Calculations on sodium tetrafluorobromate(III) [I4/mcm] with r2SCAN meta-GGA yield a Fröhlich polaron coupling constant αe of conduction-band electrons of 5.22, a large-polaron binding energy Ep (electrons) of 252.6 meV, a Fröhlich coupling constant for holes of 16.06, an average energy of the polar LO modes of 45 meV, a high-frequency dielectric constant ε∞ used in the polaron model of 2.45 and a zero-frequency permittivity ε(0) used in polaron modelling of 7.7.